crystal & symmetry & system & functional & volume per atom [Å3/atom] \\
\hline
Mg4Te7O & R3 & - & r²SCAN & 27.0 \\
Sb$_{2}$S$_{2}$Se & R$\bar{3}$m & - & vdW-DF-cx & 25.1 \\
HfZr$_{2}$Ti$_{3}$Nb$_{3}$Pd$_{3}$ & Cmm2 & - & r2SCAN+rVV10 & 17.6 \\
Kr & P63/mmc & at 2 GPa & HSE06+D3 & 38.1 \\